First-principles data

At the DFT (PBEsol) level, RuIn3 in P42/mnm (+2% biaxial strain in the (110) plane) shows a strain energy of 9.227 meV atom⁻¹ and a mean in-plane stress σ∥ (positive = tensile) of 3.308 GPa.
At the PET-OMat-S (machine-learned potential) level, yttrium oxide (Y5O7) in C2/m (uniaxial strain ε = +1.5% along [010]) shows a strain energy of 1.792 meV atom⁻¹ and a uniaxial stress (+ tensile, − compressive) of 2.753 GPa.
At the MACE-MPA-0 (machine-learned potential) level, intermetallic IrPtNi2Al4 in I4mm (uniaxial ε_[110] = +3%, ε⊥ = 0) shows a strain energy of 7.923 meV atom⁻¹ and a uniaxial stress (+ tensile, − compressive) of 5.993 GPa.
At the CHGNet 0.3.0 (machine-learned potential) level, barium copper oxide (BaCu2O2) in I4_1/amd (+1% (001) biaxial strain) shows a strain energy of 0.886 meV atom⁻¹ and a mean in-plane stress σ∥ (positive = tensile) of 0.791 GPa.